Simulation summary

Task: estimate the r2SCAN+rVV10 result for polar orthorhombic (Pca21) HfO2 with In on 3.12% of the cation sites and Ta on 3.12% of the cation sites (stress-free, one quasi-random Hf30InTaO64 cell).
Answer: mean Bader charge on In atoms 2.04 e, mean Bader charge on Hf atoms 2.73 e, mean Bader charge on Ta atoms 3.04 e and mean Bader charge on O atoms -1.36 e

Task: estimate the r2SCAN+rVV10 result for In/Ta co-substituted Pca2₁ Hf0.5Zr0.5O2 (In on 3.12% of cation sites, Ta on 3.12% of cation sites) (cell and ions relaxed to zero stress, single Hf15Zr15InTaO64 SQS cell).
Answer: mean Bader charge on In atoms 2.04 e, mean Bader charge on Hf atoms 2.73 e, mean Bader charge on Zr atoms 2.69 e, mean Bader charge on Ta atoms 3.04 e and mean Bader charge on O atoms -1.35 e

Task: estimate the r2SCAN+rVV10 result for monoclinic HfO2, space group P21/c, with In on 6.25% and Nb on 6.25% of cation sites (cell and ions relaxed to zero stress, single Hf28In2Nb2O64 SQS cell).
Answer: mean Bader charge on In atoms 2.04 e, mean Bader charge on Hf atoms 2.72 e, mean Bader charge on Nb atoms 2.88 e and mean Bader charge on O atoms -1.35 e

Task: estimate the r2SCAN+rVV10 result for In/Nb co-doped tetragonal ZrO2 (P42/nmc) with 3.12% In and 3.12% Nb on the cation sites (cell and ions relaxed to zero stress, single Zr30InNbO64 SQS cell).
Answer: mean Bader charge on In atoms 2.03 e, mean Bader charge on Zr atoms 2.70 e, mean Bader charge on Nb atoms 2.84 e and mean Bader charge on O atoms -1.34 e

Q: What does r2SCAN+rVV10 give for ZrO2 in the orthorhombic Pbcn structure with 12.5% In and 12.5% Ta substitution on the cation sublattice (cell and ions relaxed to zero stress, single Zr24In4Ta4O64 SQS cell)?
A: The mean Bader charge on In atoms is 2.03 e, the mean Bader charge on Zr atoms is 2.70 e, the mean Bader charge on Ta atoms is 3.04 e and the mean Bader charge on O atoms is -1.33 e.

Task: estimate the r2SCAN+rVV10 result for In-doped tetragonal (P42/nmc) ZrO2 with In on 6.25% of cation sites and compensating vacancies on 1.56% of O sites (polar-phase (001) in-plane lattice, ε∥ = 0%, this phase in its lowest-energy epitaxial orientation, single quasirandom Zr30In2O63 supercell).
Answer: mean Bader charge on In atoms 2.00 e, mean Bader charge on Zr atoms 2.69 e and mean Bader charge on O atoms -1.35 e